NaBaZrBiO<sub>6</sub> in P4/nmm, uniaxial strain ∥ [110]: -0.5% | DFT-r2SCAN | volume 14.5 Å³ per atom